Q: What does DFT-r2SCAN give for Cd4PbSn3S8 [#25]?
A: The formation energy referenced to the Pmm2 phases of Pb5Sn3S8 and Cd5Sn3S8 is 5.115 meV per atom.